DFT-HSE06 run on SnHfSe2S2, 2D sheet, +1.6% in-plane uniaxial strain perpendicular to the shortest lattice vector, other dimensions fixed (remark: doubtful) finished: EA = 6.24 eV